| crystal | symmetry | system | method | result |
|---|---|---|---|---|
| WMoN2 | Pmm2, #25 | +1.5% uniaxial strain along [010] | r²SCAN | lattice constant a 2.849 Å; lattice constant b 2.916 Å; lattice constant c 4.942 Å; density 12.45 g/cm³; mean distance to the nearest neighbour 2.179 Å; shortest distance from W to its first shell of neighbours 2.159 Å |
| Sc2GaAlO6 | R3 | - | MACE-MPA-0 (machine-learned potential) | formation energy -3.07 eV per atom |
| Mn2InGaO5 | P63/mmc, #194 | - | r²SCAN | largest spin moment on one atom 4.490 μB |
| Fe2CoPdNi4 | Pmmm | - | GGA-PBE | calculated band gap 0.00 eV |
| RbCSeF3 | P21/c, #14 | - | PBE+D3(BJ) | electron effective mass 0.48 electron masses |
| cubic CsMnF3 | - | - | r²SCAN | volume 16.1 Å³ per atom |
| In5PAs4 | I-4, #82 | +2% biaxial strain in the (001) plane | PBE+D3(BJ) | volume 28.7 Å³ per atom |
| TiAlN2 | I-42d, #122 | - | GGA-PBEsol | density of states within about 0.2 eV of the Fermi level 0.583 states/eV per atom |
| LaFeSi | P4/nmm | -4.5% uniaxial strain along [001], other dimensions held | r²SCAN | lowest optical phonon at the zone centre (negative if imaginary) 99.49 cm⁻¹ |
| Fe2Co2Ni | R3m | - | BLYP | density of states within about 0.2 eV of the Fermi level 1.008 states/eV per atom; spin polarisation near the Fermi level -57.15 %; largest spin moment on one atom 2.486 μB |
| BaSr3 | Fm-3m, #225 | - | GGA-PBE | volume 52.9 Å³ per atom |
| Sr2ZrTiO6 | Amm2, #38 | - | GGA-PBE | volume 13.8 Å³ per atom |